Task: estimate the r2SCAN+rVV10 result for Fr2TlSbBr6 [Fm-3m].
Answer: conduction-band density-of-states effective mass 0.93 m0, effective DOS Nc (T = 300 K) 2.2e+19 cm^-3, energy separation between the two lowest conduction bands 0.00 eV, effective mass of a hole (m*h) 0.12 m0, effective hole mass for density of states calculations 0.11 m0 and valence-band effective DOS at room temperature 9.3e+17 cm^-3

Q: What does r2SCAN give for Cd2 Hg1 Np1 O6 [R3]?
A: The conduction-band density-of-states effective mass is 2.0 m0, the effective DOS Nc (T = 300 K) is 6.9e+19 cm^-3, the energy offset of the next same-spin conduction band is 0.20 eV, the effective hole mass for density of states calculations is 30 m0, the valence-band effective DOS at room temperature is 4.1e+21 cm^-3 and the E(VB) − E(VB−1) in the spin channel of the valence-band maximum is 0.14 eV.

Task: estimate the r2SCAN result for F6 In2 Si1 [P6_3mc].
Answer: conduction-band density-of-states effective mass 2.8 m0, effective DOS Nc (T = 300 K) 1.2e+20 cm^-3, energy separation between the two lowest conduction bands 0.34 eV, effective mass of a hole (m*h) 3.8 m0, effective hole mass for density of states calculations 11 m0 and valence-band effective DOS at room temperature 9.6e+20 cm^-3

Q: What does r2SCAN+rVV10 give for Ac1 K2 Se4 U1 [P2/m]?
A: The conduction-band density-of-states effective mass is 0.38 m0, the effective DOS Nc (T = 300 K) is 5.9e+18 cm^-3, the energy offset of the next same-spin conduction band is 0.08 eV, the energy offset to the CBM of the other spin channel is 0.29 eV, the effective mass of a hole (m*h) is 0.87 m0 and the effective hole mass for density of states calculations is 1.4 m0.

Task: estimate the r2SCAN result for Ag2 F6 Ir1 [P4_2/mnm].
Answer: conduction-band density-of-states effective mass 21 m0, effective DOS Nc (T = 300 K) 2.4e+21 cm^-3, energy offset of the next same-spin conduction band 0.00 eV, effective mass of a hole (m*h) 4.4 m0, effective hole mass for density of states calculations 5.6 m0 and valence-band effective DOS at room temperature 3.4e+20 cm^-3

Q: What does r2SCAN+rVV10 give for Cl6 Cs1 K2 Sc1 [R3]?
A: The conduction-band density-of-states effective mass is 21 m0, the effective DOS Nc (T = 300 K) is 2.4e+21 cm^-3, the energy separation between the two lowest conduction bands is 0.00 eV, the effective mass of a hole (m*h) is 20 m0, the effective hole mass for density of states calculations is 25 m0 and the valence-band effective DOS at room temperature is 3.1e+21 cm^-3.

Task: estimate the r2SCAN result for Ti2Pd2GaSb [I-42d].
Answer: conduction-band density-of-states effective mass 1.6 m0, effective DOS Nc (T = 300 K) 4.9e+19 cm^-3, energy separation between the two lowest conduction bands 0.00 eV, effective mass of a hole (m*h) 1.5 m0, effective hole mass for density of states calculations 5.3 m0 and valence-band effective DOS at room temperature 3.1e+20 cm^-3

Q: What does r2SCAN give for herderite (CaBe(PO4)F)?
A: The conduction-band density-of-states effective mass is 0.63 m0, the effective DOS Nc (T = 300 K) is 1.2e+19 cm^-3, the energy separation between the two lowest conduction bands is 0.51 eV, the effective mass of a hole (m*h) is 10 m0, the effective hole mass for density of states calculations is 10 m0 and the valence-band effective DOS at room temperature is 8.2e+20 cm^-3.

Q: What does r2SCAN give for K4 O12 Pu3 Tl1 [Fmmm]?
A: The conduction-band density-of-states effective mass is 3.8 m0, the effective DOS Nc (T = 300 K) is 1.8e+20 cm^-3, the energy offset of the next same-spin conduction band is 0.07 eV, the effective mass of a hole (m*h) is 8.0 m0, the effective hole mass for density of states calculations is 9.2 m0 and the valence-band effective DOS at room temperature is 7e+20 cm^-3.

Task: estimate the r2SCAN result for LiAlSi2O6 [C2/c].
Answer: conduction-band density-of-states effective mass 0.47 m0, effective DOS Nc (T = 300 K) 8.1e+18 cm^-3, energy separation between the two lowest conduction bands 3.03 eV, effective mass of a hole (m*h) 3.0 m0, effective hole mass for density of states calculations 4.2 m0 and valence-band effective DOS at room temperature 2.2e+20 cm^-3

Task: estimate the r2SCAN result for Hf1 Li2 Se3 [C2/m].
Answer: conduction-band density-of-states effective mass 0.65 m0, effective DOS Nc (T = 300 K) 1.3e+19 cm^-3, energy separation between the two lowest conduction bands 0.45 eV, effective mass of a hole (m*h) 0.67 m0, effective hole mass for density of states calculations 1.5 m0 and valence-band effective DOS at room temperature 4.5e+19 cm^-3

Q: What does r2SCAN give for Na1 O5 Sn1 V1 [C2/c]?
A: The conduction-band density-of-states effective mass is 1.3 m0, the effective DOS Nc (T = 300 K) is 3.6e+19 cm^-3, the energy separation between the two lowest conduction bands is 0.75 eV, the effective mass of a hole (m*h) is 6.4 m0, the effective hole mass for density of states calculations is 7.5 m0 and the valence-band effective DOS at room temperature is 5.1e+20 cm^-3.

Task: estimate the r2SCAN+U result for Cr1 O4 Ta1 [Cmmm].
Answer: conduction-band density-of-states effective mass 1.2 m0, effective DOS Nc (T = 300 K) 3.2e+19 cm^-3, energy offset of the next same-spin conduction band 0.75 eV, effective mass of a hole (m*h) 3.0 m0, effective hole mass for density of states calculations 3.2 m0 and valence-band effective DOS at room temperature 1.5e+20 cm^-3

Task: estimate the r2SCAN+rVV10 result for Cd1 Cl6 Na2 Sn1 [R3].
Answer: conduction-band density-of-states effective mass 1.9 m0, effective DOS Nc (T = 300 K) 6.5e+19 cm^-3, energy separation between the two lowest conduction bands 1.01 eV, effective mass of a hole (m*h) 2.3 m0, effective hole mass for density of states calculations 6.2 m0 and valence-band effective DOS at room temperature 3.8e+20 cm^-3

Q: What does r2SCAN+U give for Mn15CrO32 [C2/m]?
A: The conduction-band density-of-states effective mass is 5.7 m0, the effective DOS Nc (T = 300 K) is 3.4e+20 cm^-3, the energy offset of the next same-spin conduction band is 1.11 eV, the energy offset to the CBM of the other spin channel is 1.08 eV, the effective mass of a hole (m*h) is 20 m0 and the effective hole mass for density of states calculations is 9.9 m0.

Q: What does r2SCAN give for F12 K2 Sc3 Tl1 [R-3m]?
A: The conduction-band density-of-states effective mass is 14 m0, the effective DOS Nc (T = 300 K) is 1.4e+21 cm^-3, the energy separation between the two lowest conduction bands is 0.00 eV, the effective mass of a hole (m*h) is 7.5 m0, the effective hole mass for density of states calculations is 16 m0 and the valence-band effective DOS at room temperature is 1.5e+21 cm^-3.

Task: estimate the r2SCAN+U result for Tl2VF6 [Immm].
Answer: conduction-band density-of-states effective mass 4.7 m0, effective DOS Nc (T = 300 K) 2.5e+20 cm^-3, energy offset of the next same-spin conduction band 0.01 eV, energy offset to the CBM of the other spin channel 0.72 eV, effective mass of a hole (m*h) 8.5 m0 and effective hole mass for density of states calculations 12 m0

Task: estimate the r2SCAN+rVV10 result for C12H8FeMoN2O4 [P2_1/m].
Answer: conduction-band density-of-states effective mass 8.2 m0, effective DOS Nc (T = 300 K) 5.9e+20 cm^-3, energy offset of the next same-spin conduction band 0.00 eV, energy offset to the CBM of the other spin channel 0.18 eV, effective mass of a hole (m*h) 4.4 m0 and effective hole mass for density of states calculations 3.2 m0

Task: estimate the r2SCAN+rVV10 result for C28H34N4O2 [P-1].
Answer: conduction-band density-of-states effective mass 7.5 m0, effective DOS Nc (T = 300 K) 5.1e+20 cm^-3, energy separation between the two lowest conduction bands 1.16 eV, effective mass of a hole (m*h) 5.1 m0, effective hole mass for density of states calculations 4.8 m0 and valence-band effective DOS at room temperature 2.6e+20 cm^-3

Task: estimate the r2SCAN result for Al1 Ga2 La1 S6 [C2/c].
Answer: conduction-band density-of-states effective mass 1.6 m0, effective DOS Nc (T = 300 K) 5.2e+19 cm^-3, energy separation between the two lowest conduction bands 0.05 eV, effective mass of a hole (m*h) 1.2 m0, effective hole mass for density of states calculations 1.9 m0 and valence-band effective DOS at room temperature 6.4e+19 cm^-3

Q: What does r2SCAN+rVV10 give for C9H15NO7 [P2_1]?
A: The conduction-band density-of-states effective mass is 3.2 m0, the effective DOS Nc (T = 300 K) is 1.4e+20 cm^-3, the energy separation between the two lowest conduction bands is 0.19 eV, the effective mass of a hole (m*h) is 5.6 m0, the effective hole mass for density of states calculations is 4.4 m0 and the valence-band effective DOS at room temperature is 2.3e+20 cm^-3.

Task: estimate the r2SCAN+U result for Ni1 O24 P6 Zr4 [Pc].
Answer: conduction-band density-of-states effective mass 13 m0, effective DOS Nc (T = 300 K) 1.2e+21 cm^-3, energy offset of the next same-spin conduction band 0.00 eV, energy offset to the CBM of the other spin channel 1.69 eV, effective mass of a hole (m*h) 26 m0 and effective hole mass for density of states calculations 14 m0

Q: What does r2SCAN+U give for CaMg14FeO16 [P4/mmm]?
A: The conduction-band density-of-states effective mass is 12 m0, the effective DOS Nc (T = 300 K) is 9.9e+20 cm^-3, the energy offset of the next same-spin conduction band is 0.00 eV, the effective hole mass for density of states calculations is 23 m0, the valence-band effective DOS at room temperature is 2.8e+21 cm^-3 and the E(VB) − E(VB−1) in the spin channel of the valence-band maximum is 0.84 eV.

Task: estimate the r2SCAN result for double perovskite Sr2CaOsO6.
Answer: conduction-band density-of-states effective mass 12 m0, effective DOS Nc (T = 300 K) 1e+21 cm^-3, energy offset of the next same-spin conduction band 0.00 eV, effective mass of a hole (m*h) 6.0 m0, effective hole mass for density of states calculations 9.0 m0 and valence-band effective DOS at room temperature 6.7e+20 cm^-3